DFT results

vdW-DF-C09 gives cubic MoAs2 (Pa-3) a net spin moment of 0.7 μ_B/atom.

r²SCAN predicts that MgNiO2 (Pmmm) (-3% uniaxial strain along [001]) has a net spin moment of 0.0 μ_B/atom.